Simulation summary

magnesium zinc telluride (MgZnTe2) (space group R3m) was studied in HSE06@PBE, where its theoretical Eg^dir equals 2.134 eV.